unimolecular rate theory on r2SCAN-D4//PBE0-D3(BJ) gives gaseous cyclo[CH(SiCl3)CHCHCHCH] (10 Pa in 100 Pa of N2) (remark: the same calculation in ωB97M-V missed its lab check on main-group rates; faster routes may be missing) an upper bound on the total one-step unimolecular decomposition rate constant, as log10(k/s⁻¹), at 100 °C of -19.9, an upper bound on the total one-step unimolecular decomposition rate constant, as log10(k/s⁻¹), at 200 °C of -11.5, an upper bound on the total one-step unimolecular decomposition rate constant, as log10(k/s⁻¹), at 300 °C of -6.0, an upper bound on the total one-step unimolecular decomposition rate constant, as log10(k/s⁻¹), at 400 °C of -2.2 and a minimum possible temperature for the overall single-step unimolecular decomposition rate to reach 0.01 s⁻¹ of 405 °C.

r2SCAN ΔSCF on r2SCAN+rVV10 geometries predicts that a surface N atom (bonded to H and Si, and to Hf of the adsorbate; accepting an H bond from N; 0.1 Å above the adsorbate-free surface's top heavy atom) beside the adsorbed product of the step N-Hf(NH2)2(NEtMe)* + NH3 → N-Hf(NH2)3* + HNEtMe (earlier: Hf(NEtMe)4 binds at N-H and loses NEtMe as HNEtMe, then NH3 replaces the grafted group's NEtMe with NH2, releasing HNEtMe (twice)) on β-Si3N4(0001) surface with 6.0 NH2 and 6.0 NH groups per nm² (θ = 0.67 nm⁻²) (remark: its lab check passed, but had no case like this; the product may have lower forms) has an EB(N 1s) (adsorbate-free surface E_vac = 0, calibrated to one experimental line) of 400.29 eV, a N 1s binding energy shift relative to the substrate peak of -0.13 eV, a N 1s BE shift from the substrate line (initial-state part only) of -0.30 eV and a final-state (screening) contribution to the N 1s binding energy shift from the substrate line of 0.17 eV.